{"formula": "θ-Al2O3", "sg": "C2/m", "case": "Ga on Al's site next to Hf on Al's site, charge 0, spin 1/2, on the Al site with 4 O at a mean 1.77 Å and the Al site with 6 O at a mean 1.93 Å, about C1 symmetry, nucleus: Al with 6 O at 1.83 to 2.00 Å, 3.06 Å from the atom with the most spin", "xc": "DD-PBE0 on HSE06 geometries", "remark": "this charge is never the stable one", "quadrupole coupling constant C_Q(²⁷Al) [MHz]": -4.06, "Voronoi atomic spin population ρ [electrons]": 0.008}
{"formula": "2H-aluminum nitride", "case": "Ca_Al-Zr_Al, charge -1, spin 1/2, about Cs symmetry, nucleus: Al with 4 N at 1.84 to 1.90 Å, 3.21 Å from the atom with the most spin, mean of 2 alike", "xc": "r²SCAN on HSE06 geometries", "remark": "the sign means little, as η is near 1", "quadrupole coupling constant C_Q(²⁷Al) [MHz]": 2.24}